Computed values

Ag2CdSiS4 (Pmn21), Cd-site Sb, 1 in 4 | GGA-PBEsol | total magnetization of the cell 1 μB | largest single-site spin moment (m_max) 0.245 μB
Hf2ZrNb2S10 (P3m1), neutral Li interstitial, 45-atom cell | r2SCAN+D3(BJ) | max. displacement of host atoms 0.200 Å
CsZnInCl6 (P312), neutral F interstitial defect, 27-atom cell | DFT-LDA | calculated max. energy gap near EF 1.945 eV | calculated E_LUMO − E_HOMO 0.614 eV
Y2Cu7Al (P-4m2), Cu-site Li (site 2 of 5), 1 in 28 | MACE-MPA-0 (machine-learned potential) | substitution energy 0.06 eV
Ta3Mo5 (I4mm) | BEEF-vdW (remark: doubtful: it includes the strain energy of another functional's geometry) | E_f -0.12 eV/atom
In2VO5 (Cmcm) | MVS | magnetic moment 0.12 μ_B/atom
Ti6PtSn (Pm-3), neutral Sn vacancy, 32-atom cell | r²SCAN | N(E) within ~0.4 eV of EF 1.139 states/eV per atom
(110)-oriented MgYPdAu surface (F-43m), 9.6 Å film | GGA-PBEsol | work function φ 3.39 eV
Cu3AsS4 (P-43m), Pd substituting for Cu, 8.33% Pd | r²SCAN | N(E) within ~0.4 eV of EF 0.367 states/eV per atom
(110)-oriented ScZr5Zn4 surface (P4/mmm), 6.9 Å film | r²SCAN | work function φ 3.83 eV
(010)-oriented MnB4 surface (Pnnm), 8.0 Å film | DFT-LDA (remark: doubtful: it includes the strain energy of another functional's geometry) | surface energy per unit area 4.51 J/m2
Au3GaAl2 (P21/m), neutral Al interstitial, 24-atom cell, from the pure elements | rMS-RPBEl (remark: doubtful: it includes the strain energy of another functional's geometry) | defect formation energy 1.22 eV
MnCo2Sn (P4/mmm) | GGA-PBEsol | lattice constant a 4.064 Å | c-axis length 3.135 Å
Zr2Co (I4/mcm), Zr-site Sc, 1 in 16 | HISS | N(E) within ~0.4 eV of EF 0.676 states/eV per atom
La2Al2SiGeO10 (C2) | GGA-PBEsol | maximum zone-centre phonon frequency ω_max of the modelled cell 901.4 cm⁻¹
Ni2In-type MnCoGe, Mn-site Au, 1 in 12 | r²SCAN | substitution energy 1.57 eV
(100)-oriented Na3GaI4 surface (I4/mmm), 12.8 Å film | HSE12 (remark: doubtful: it includes the strain energy of another functional's geometry) | surface energy per unit area 0.09 J/m2
Si7C (I-42m), (100) surface, 12.9 Å film | r2SCAN+rVV10 | electron affinity (EA) 4.77 eV
AgBi3O4Br2 (Amm2), Pb substituting for Bi (site 2 of 3), 1 in 9 | PBEsol+D3(BJ) (remark: doubtful: it includes the strain energy of another functional's geometry) | substitution energy 1.01 eV
K2NaGaH6 (Fm-3m) | BLYP (remark: doubtful: it includes the strain energy of another functional's geometry) | E_f -0.22 eV/atom
(110)-oriented L21 TaCo2Al surface, 6.2 Å film | HSE | calculated VBM–CBM gap 0.00 eV
BaHgSnS4 (Ama2), K substituting for Ba, 1 in 4 | PET-MAD-S 1.6 (machine-learned potential) | substitution energy 3.42 eV
Zr4CoPt (P4/mcc) | GGA-PBEsol | compression modulus 141 GPa
wurtzite ZnSe (P63mc), Zn-site Sc, 1 in 24 | r²SCAN (remark: doubtful) | substitution energy -0.55 eV